{"compound": "shorted parallel-plate capacitor made of (0001)-oriented WZ Al0.75Y0.25N and (111)-oriented, tantalum-terminated TaC electrodes", "system": "8-cation-layer film, minority cations ordered in zigzag chains, NaCl-type TaC electrodes strained to the film's lattice, monodomain, sharp interfaces", "method": "PBEsol on r2SCAN+rVV10 geometries", "remark": "not checked against measurements; the electrode is strained by up to 6.2%", "out-of-plane electric field in the film (negative if it opposes the polarization) [MV/cm]": 1.3}
{"compound": "bare ZrN(100) surface", "system": "ordered monolayer of the amine C6H7N (R-NH2 → RNH2*, R = phenyl)", "method": "rev-vdW-DF2", "remark": "this kind of calculation missed its lab check", "packing density with the lowest energy per molecule (out of 3.18, 3.82 and 4.77) [molecules/nm²]": 3.18}